Simulation summary

anatase titania, Sb_Ti center by DD-RSH-CAM (remark: a charge may not be stable; a further charge may be stable; this method missed its lab check) => highest stable charge 1 e, lowest stable charge -1 e
ZB indium(III) phosphide, S_P center by r²SCAN+rVV10 with HSE06 band edges (remark: this method missed its lab check) => highest stable charge 1 e, lowest stable charge 0.00 e
zinc-blende GaAs in F-43m, Ru on Ga's site by HSE06 => highest stable charge 1 e
cristobalite-like germanium(IV) selenide in No. 122, Si_Se center by DD-RSH-CAM (remark: a further charge may be stable) => highest stable charge 2 e, lowest stable charge -2 e
2H-tungsten(IV) selenide, Auᵢ center by HSE06 (remark: a lower state may be missing; this method missed its lab check) => highest stable charge 1 e, lowest stable charge -1 e
bixbyite indium sesquioxide in No. 206, Sn_In center, Wyckoff 8a site, 6-fold coordinated by O, mean neighbour distance 2.18 Å by DD-RSH-CAM (remark: a further charge may be stable; this method missed its lab check) => highest stable charge 1 e, lowest stable charge 0.00 e
ZrO₂ (zirconium oxide) in No. 29, B_Zr center by r²SCAN with HSE06 band edges (remark: the carriers may be the host's own; a charge may not be stable; this method missed its lab check) => highest stable charge 3 e
ordered InAs₀.₂₅P₀.₇₅ in No. 215, Moᵢ center, alloy with ordered site occupancies by HSE06 (remark: a lower state may be missing; a charge may not be stable; this method missed its lab check) => highest stable charge 4 e
rutile stannic oxide, Ir_Sn center by DD-RSH-CAM (remark: a charge may not be stable; the carriers may be the host's own) => highest stable charge 3 e
zinc-blende aluminium phosphide in No. 216, Taᵢ center by r²SCAN with HSE06 band edges (remark: a lower state may be missing; a charge may not be stable) => highest stable charge 3 e
cubic scandium(III) oxide in No. 206, Cu_Sc center, Wyckoff 8a site, 6-fold coordinated by O, mean neighbour distance 2.12 Å by DD-RSH-CAM (remark: a further charge may be stable; this method missed its lab check) => highest stable charge 2 e, lowest stable charge -2 e
intralayer Ni interstitial in free-standing monolayer InSe by dielectric-dependent range-separated hybrid r²SCAN => highest stable charge 1 e, lowest stable charge 0.00 e
C-type yttrium(III) oxide, Al_Y center, Wyckoff 8a site, 6-fold coordinated by O, mean neighbour distance 2.28 Å by r²SCAN with HSE06 band edges (remark: a further charge may be stable) => highest stable charge 3 e, lowest stable charge 0.00 e
zinc-blende indium(III) antimonide in No. 216, Ruᵢ center by r²SCAN+rVV10 with HSE06 band edges (remark: a lower state may be missing; a further charge may be stable; the guest may have taken a host atom's site; this method missed its lab check) => highest stable charge 1 e
nitrogen-for-tellurium substitution paired with a neighbouring tellurium vacancy within the same tellurium sublayer of free-standing 1L 2H-MoTe₂ by HSE06 => highest stable charge 0.00 e, lowest stable charge -1 e
monoclinic arsenic(III) telluride, Si_As center, 4i site, CN = 6 (Te), mean d = 2.87 Å by DD-RSH-CAM (remark: this method missed its lab check) => highest stable charge 1 e, lowest stable charge -1 e
alpha-AlF3 in R-3c, Ru on Al's site by DD-RSH-CAM (remark: a further charge may be stable) => highest stable charge 2 e, lowest stable charge -2 e
zinc-blende carborundum, Sr_C center by HSE06 (remark: a further charge may be stable) => highest stable charge 4 e, lowest stable charge 0.00 e
tetragonal PbTiO3 in P4mm, Al on Pb's site by DD-RSH-CAM (remark: a further charge may be stable; this method missed its lab check) => highest stable charge 1 e, lowest stable charge 0.00 e
c-boron nitride, Hf_B center by r²SCAN with HSE06 band edges (remark: a further charge may be stable; this method missed its lab check) => highest stable charge 1 e, lowest stable charge 0.00 e
CuAu-ordered GaAlAs2 in P-4m2, Na on Ga's site, an ordered alloy by HSE06 => highest stable charge 0.00 e, lowest stable charge -2 e
ferroelectric LN, Ta_Nb center by r²SCAN with HSE06 band edges (remark: the carriers may be the host's own; a charge may not be stable; a further charge may be stable) => highest stable charge 4 e
ZnInGaO4 in R3m, Pb on In's site by DD-RSH-CAM (remark: this method missed its lab check) => highest stable charge 1 e, lowest stable charge -1 e
cubic boron monoarsenide in No. 216, Moᵢ center by DD-RSH-CAM (remark: a lower state may be missing; this method missed its lab check) => highest stable charge 1 e, lowest stable charge 0.00 e